Compound; Case; Functional; Remark; Oxygen-17 isotropic hyperfine coupling (HFC) [MHz]; Smallest-magnitude principal value of the ¹⁷O hyperfine tensor [MHz]; Intermediate-magnitude principal component of the oxygen-17 hyperfine interaction [MHz]; Oxygen-17 principal hyperfine parameter A of largest magnitude [MHz]
a-GaZnO (Ga:Zn = 1:5); "O atom (neighbours Zn at 1.85 Å (which has 3 O), Zn at 1.89 Å (4 O), Zn at 1.89 Å (4 O); 3.14 Å from the defect) at interstitial H (charge 0; as H on metal; nearest metals Zn at 1.7 Å, Zn at 1.8 Å, Zn at 3.1 Å, Zn at 3.3 Å and Ga at 3.3 Å)"; HSE06 on r²SCAN geometries; "a learned potential made the glass; the structure isn't a minimum in HSE06; this form is never the stable one in HSE06"; -9.4; 4.2; 4.9; -37.1
amorphous Ga-Zn oxide (Ga:Zn = 5:1); "O atom (neighbours Ga at 1.86 Å (which has 4 O), Ga at 1.95 Å (4 O), Ga at 2.02 Å (4 O); 2.91 Å from the defect) at an O vacancy (charge +1; the missing O was bonded to 2 Ga and 1 Zn; nearest metals Ga at 1.8 Å, Ga at 2.1 Å, Zn at 2.4 Å, Ga at 2.8 Å and Ga at 3.2 Å)"; LAK on r²SCAN geometries; "not checked against measurements; a learned potential made the glass; this form is never the stable one in HSE06"; -142; -134; -135; -158
a-InGaO (In:Ga = 1:5); "O atom (neighbours Ga at 1.89 Å (which has 3 O), Ga at 1.92 Å (4 O), In at 2.24 Å (6 O); 2.03 Å from the defect) at an O vacancy holding one H (charge 0; as H on metal; the missing O was bonded to 3 Ga; nearest metals Ga at 1.6 Å, Ga at 1.9 Å, Ga at 2.3 Å, Ga at 3.4 Å and Ga at 3.6 Å)"; HSE06 on r²SCAN geometries; "not checked against measurements; a learned potential made the glass; this form is never the stable one in HSE06"; -60.4; -46.6; -46.9; -87.8
a-InGaZnO (In:Ga:Zn = 3:1:2); "O atom (neighbours In at 2.06 Å (which has 5 O), In at 2.07 Å (4 O), In at 2.19 Å (6 O); 2.23 Å from the defect) at an O vacancy (charge +1; the missing O was bonded to 2 In and 1 Ga; nearest metals Ga at 1.7 Å, In at 2.1 Å, In at 2.4 Å, Ga at 3.4 Å and Zn at 3.5 Å)"; LAK on r²SCAN geometries; "not checked against measurements; a learned potential made the glass; this form is never the stable one in HSE06"; -45.6; -34.9; -35.3; -66.7